First-principles data

Within r2SCAN+D3(BJ), monoclinic TaNbCS₂ [C2/m] is found to have a mean S-site bond distance (CN = 3) of 2.482 Å.
monoclinic Hf₂TiS₆ (hafnium titanium sulfide) [C2/m] was studied in r2SCAN+rVV10, where its mean S-site bond distance (CN = 3) equals 2.503 Å.
Within r2SCAN+rVV10, SnGe3S4 [Pm] is found to have a mean S-site bond distance (CN = 3) of 2.485 Å.
monoclinic Ta₃NbAs₄S₄ [Pm] was studied in r2SCAN meta-GGA, where its mean S-site bond distance (CN = 3) equals 2.563 Å.
HgSb2S2Cl2 [C2/m] was studied in r2SCAN meta-GGA, where its mean S-site bond distance (CN = 3) equals 2.611 Å.
monoclinic Hf₃SnS₈ (hafnium tin sulfide) [P2] was studied in r2SCAN meta-GGA, where its mean S-site bond distance (CN = 3) equals 2.546 Å.
In2S2BrI [Cm] was studied in HSE06+D3, where its mean S-site bond distance (CN = 3) equals 2.529 Å.